Simulation summary

[r2SCAN+D3(BJ)] SiTe [Cmc2₁], isolated sheet, 1 layer: electron affinity = 3.8 eV
[r2SCAN+D4+SOC] BaPo(110) [Fm3̄m], 5.0 Å film: electron affinity = 2.0 eV
[EV93] LiPF6 [Fm-3m], (110) surface, 12.9 Å film: electron affinity = 2.1 eV
[r2SCAN] Ga₄P₃Sb(010) [Cm], 4.0 Å film: electron affinity = 3.6 eV
[PBEsol] B-Ta2O5 [C2/c], (001) surface, 8.0 Å film: electron affinity = 5.4 eV; vs observed: Ta2O5 (phase not stated): electron affinity 3.3 eV
[rMS-RPBEl] Rb₂SrSn₂Se₄(010) [C2/m], 8.4 Å film: electron affinity = 2.4 eV
[HSE06] WMoS₃Se, isolated sheet (remark: doubtful): electron affinity = 4.1 eV
[HISS] CoVO₄(001) [C2/m], 17.8 Å film: electron affinity = 5.0 eV
[r2SCAN] TlNiGaF6 [P312], (11-20) surface, 5.2 Å film: electron affinity = 3.5 eV
[vdW-DF-cx] HgZn4S3Se2 [Imm2], (010) surface, 7.9 Å film: electron affinity = 3.9 eV
[r2SCAN] P₂WO₈, N substitutional on P (N_P) in a sheet, 1 in 6 (remark: doubtful): electron affinity = 8.1 eV
[r2SCAN] BaAl₂S₄(100) [P4/nbm], 3.8 Å film: electron affinity = 2.6 eV